Simulation summary

crystal	functional	remark	result
cubic GaP(111)B/rhombohedral Th3N4(0001) interface	r²SCAN+rVV10	-	interfacial work of separation 1.27 J m-2; minimum interfacial distance 1.84 angstrom; dipole potential step across the interface 0.542 eV
Fm-3m NaBr(110) on I-42d AgGaS2(101), fit 2	r²SCAN+rVV10	-	interfacial work of separation 0.497 J m-2; minimum interfacial distance 2.55 angstrom; dipole potential step across the interface -1.45 eV
monolayer WSSe (Se side down) on TiN(100)	r²SCAN+rVV10 with HSE06 band edges	this method failed a lab check: a barrier's change between two contacts, against spectra	n-type Schottky barrier height 0.278 eV; p-type Schottky barrier height 1.65 eV
cubic BN(100) with an orthorhombic YGe3(010) overlayer	r²SCAN+rVV10 with HSE06 band edges	this method failed a lab check: a barrier's change between two metals on one substrate	n-type Schottky barrier height 2.08 eV; p-type Schottky barrier height 3.71 eV